Calculated properties

Task: estimate the hybrid DFT (HSE06) result for BeCdSn2SbAs3 (Cm, no. 8).
Answer: enthalpy of mixing ΔH_mix from the I-42m end members BeCdSn2As4 and BeCdSn2Sb4 13.88 meV/atom